Calculated properties

DD-PBE0 on HSE06 geometries run on diamond cubic silicon [Fd-3m], substitutional Tc, charge 0, spin 1/2, about D2d symmetry, nucleus: Si with 4 Si at 2.36 Å, 7.69 Å from the atom with the most spin, mean of 4 alike (remark: the isotropic part lacks core polarization) finished: isotropic hyperfine constant a(²⁹Si) = -1.61 MHz, ²⁹Si anisotropic hyperfine parameter b (with A∥ = a + 2b) = -0.32 MHz